Calculated properties

Calculations on Sn3ZrS8 [#166] (biaxial ε_∥ = +3%, (0001) plane) with PET-OMAD-S+D3(BJ) (machine-learned potential) yield an energy relative to the unstrained structure of 12.15 meV per atom and a mean in-plane stress σ_∥ (positive = tensile) of 2.885 GPa.